DFT results

Crystal & System & Method & Remark & Result \\
\hline
a-InGaZnO4 at a low density of 5.24 g/cm³ & Zn atom (bonded to 4 O; 3.59 Å from the defect) at an O vacancy (charge 0; the missing O was bonded to 2 In and 1 Zn; nearest metals In at 1.6 Å, In at 1.7 Å, Zn at 2.2 Å, Ga at 3.2 Å and Zn at 3.3 Å) & HSE06 on r2SCAN geometries & such values missed their lab check; a learned potential made the glass & ⁶⁷Zn NMR quadrupolar coupling parameter C_Q 24.8 MHz \\
amorphous ternary oxide containing indium and zinc in a mole ratio of 1 to 3 & Zn atom (bonded to 5 O; 3.68 Å from the defect) at interstitial H (charge -1; as H on metal; nearest metals Zn at 1.6 Å, Zn at 1.8 Å, In at 2.2 Å, Zn at 2.6 Å and Zn at 3.4 Å) & DFT-r2SCAN & such values missed their lab check; a learned potential made the glass; usually not the lowest form at this charge; includes a lasting rearrangement of the glass & ⁶⁷Zn NMR quadrupolar coupling parameter C_Q -15.5 MHz; quadrupolar asymmetry parameter ηQ 0.70 \\
amorphous ternary oxide containing gallium and zinc in a mole ratio of 2 to 1 & Zn atom (neighbours O at 1.82 and 1.92 Å; H at 1.58 Å; nearest metal Zn at 2.78 Å; 1.58 Å from the defect) at interstitial H (charge -1; as H on metal; nearest metals Zn at 1.6 Å, Zn at 1.7 Å, Zn at 2.4 Å, Zn at 2.8 Å and Ga at 3.5 Å) & HSE06 on r2SCAN geometries & such values missed their lab check; a learned potential made the glass; usually not the lowest form at this charge; includes a lasting rearrangement of the glass & ⁶⁷Zn NMR quadrupolar coupling parameter C_Q 57.8 MHz; quadrupolar asymmetry parameter ηQ 0.46 \\
amorphous In-Ga-Zn oxide (In:Ga:Zn = 1:3:6) & Zn atom (bonded to 4 O; 3.79 Å from the defect) at an O vacancy (charge 0; the missing O was bonded to 1 Ga and 2 Zn; nearest metals Ga at 1.5 Å, Zn at 1.6 Å, Zn at 2.6 Å, Ga at 2.9 Å and Zn at 3.7 Å) & LAK on r2SCAN geometries & such values missed their lab check; a learned potential made the glass; includes a lasting rearrangement of the glass; the sign means little, as η is near 1 & ⁶⁷Zn NMR quadrupolar coupling parameter C_Q 39.3 MHz \\
amorphous ternary oxide containing indium and zinc in a mole ratio of 1 to 5 & Zn atom (bonded to 4 O; 2.46 Å from the defect) at interstitial H (charge -1; as a hydroxyl; nearest metals In at 2.3 Å, Zn at 2.4 Å, Zn at 2.5 Å, Zn at 2.5 Å and Zn at 2.6 Å) & DFT-r2SCAN & such values missed their lab check; a learned potential made the glass; metals trap two of the electrons, and in HSE06 such forms are almost never as stable as charge +1 & ⁶⁷Zn NMR quadrupolar coupling parameter C_Q -20.7 MHz; quadrupolar asymmetry parameter ηQ 0.82 \\
amorphous Ga-Zn oxide (Ga:Zn = 5:1) & Zn atom (bonded to 4 O; 2.92 Å from the defect) at an O vacancy (charge +2; the missing O was bonded to 1 Ga and 2 Zn; nearest metals Ga at 2.3 Å, Zn at 2.9 Å, Ga at 2.9 Å, Zn at 2.9 Å and Ga at 3.3 Å) & DFT-r2SCAN & such values missed their lab check; a learned potential made the glass; the sign means little, as η is near 1 & ⁶⁷Zn NMR quadrupolar coupling parameter C_Q -23.3 MHz; quadrupolar asymmetry parameter ηQ 0.90 \\
amorphous ternary oxide containing indium and zinc in a mole ratio of 1 to 1 & Zn atom (bonded to 4 O at 1.95 to 2.01 Å), undefected host, quenched structure no. 2 & DFT-r2SCAN & such values missed their lab check; a learned potential made the glass & ⁶⁷Zn NMR quadrupolar coupling parameter C_Q 33.5 MHz; quadrupolar asymmetry parameter ηQ 0.30 \\
amorphous In-Ga-Zn oxide (In:Ga:Zn = 2:1:2) & Zn atom (bonded to 4 O; 2.74 Å from the defect) at interstitial H (charge +1; as a hydroxyl; nearest metals In at 2.6 Å, In at 2.7 Å, Zn at 2.7 Å, Zn at 2.8 Å and Zn at 3.0 Å) & DFT-r2SCAN & such values missed their lab check; a learned potential made the glass & ⁶⁷Zn NMR quadrupolar coupling parameter C_Q 38.5 MHz; quadrupolar asymmetry parameter ηQ 0.20 \\